Simulation summary

r²SCAN+rVV10 gives CaHgCl₄ in I4₁/a a density of 4.21 g/cm³ and an energy above competing phases of 28 meV/atom.